Computed values

Task: estimate the HSE result for substitutional scandium on the hafnium site complexed with the copper interstitial in monoclinic hafnium dioxide (space group P21/c) (charge -1, spin 1/2, about C1 symmetry, nucleus: O with 1 Cu at 1.94 Å, 2 Hf at 2.09 to 2.13 Å and 1 Sc at 2.14 Å, 1.94 Å from the atom with the most spin) (remark: this charge is never the stable one).
Answer: net p spin on the atom (in its PAW sphere) 0.051 electrons

Q: What does HSE give for Na on Al's site in alpha-Al2O3 (space group R-3c) (charge -1, spin 1/2, about C1 symmetry, nucleus: O with 4 Al at 1.87 to 2.04 Å, 2.18 Å from the atom with the most spin)?
A: The net p spin on the atom (in its PAW sphere) is 0.240 electrons.

Task: estimate the HSE result for substitutional boron on the magnesium site complexed with a magnesium vacancy defect in magnesium monoxide (MgO) (charge 0, spin 1/2, about Cs symmetry, nucleus: O with 6 Mg at 2.08 to 2.14 Å, 2.95 Å from the atom with the most spin, mean of 2 alike) (remark: HSE06, which gave the structure, may spread the hole too far).
Answer: net p spin on the atom (in its PAW sphere) 0.028 electrons

Q: What does HSE give for Ga on Al's site next to a vacancy of Al in wurtzite AlN (space group P63mc) (charge -1, spin 1, about C1 symmetry, nucleus: N with 2 Al at 1.86 Å and 1 Ga at 1.92 Å, 3.53 Å from the atom with the most spin)?
A: The net p spin on the atom (in its PAW sphere) is 0.512 electrons.

Task: estimate the HSE result for substitutional tantalum on the zirconium site complexed with an oxygen interstitial in m-zirconium oxide (charge 0, spin 1/2, about C1 symmetry, nucleus: O with 2 O at 2.03 to 2.30 Å and 3 Zr at 2.11 to 2.38 Å, part of the defect and with the most spin) (remark: this charge is never the stable one).
Answer: net p spin on the atom (in its PAW sphere) 0.505 electrons

Task: estimate the HSE result for substitutional gold on the gallium site in gallium mononitride (GaN) (charge +1, spin 3/2, about C3v symmetry, nucleus: N with 3 Ga at 1.95 to 1.96 Å and 1 Au at 2.12 Å, 2.12 Å from the atom with the most spin, mean of 4 alike).
Answer: net p spin on the atom (in its PAW sphere) 0.315 electrons

Task: estimate the HSE result for a boron-on-nitrogen antisite in c-boron nitride (charge +1, spin 1/2, about Cs symmetry, nucleus: N with 4 B at 1.54 to 1.59 Å, 2.39 Å from the atom with the most spin) (remark: the ground state is unsure).
Answer: net p spin on the atom (in its PAW sphere) 0.034 electrons